DFT results

At the r²SCAN+rVV10 level, the reaction Ru(tmm)(CO)3 → Ru(tmm)(CO)2* + CO* (Ru(tmm)(CO)3 = tricarbonyl(trimethylenemethane)ruthenium) at a full inhibitor layer of pentanenitrile (bound by BuCN → C5H8N* + ½ H2; 2.8 per nm²) on pristine TiN(100) (slab cell with a surface area of 1.78 nm²) (remark: not checked against measurements; from a constrained structure, not a true saddle) shows an apparent barrier (transition state vs. separated reactants) of 0.48 eV and a shift of the transition-state energy by the inhibitor, inhibited less uninhibited surface, each at its best site of 1.25 eV.
At the rev-vdW-DF2//r²SCAN+rVV10 level, the reaction MoO2Cl2 → MoO2Cl* + Cl* at a full inhibitor layer of (dimethylamino)trimethylsilane (bound by SiMe3(NMe2) + F* → C2H6N* + SiC3H9F; 2.5 per nm²) on amorphous HfO2 with 6.7 × 10¹⁴ F atoms/cm² (slab cell with a surface area of 1.19 nm²) (remark: not checked against measurements; from a constrained structure, not a true saddle; one patch of a glass that a learned potential made; the slab has a lower form) shows an apparent barrier (transition state vs. separated reactants) of -0.49 eV, a reaction barrier from the adsorbed state of 0.51 eV and a shift of the transition-state energy by the inhibitor, inhibited less uninhibited surface, each at its best site of 0.05 eV.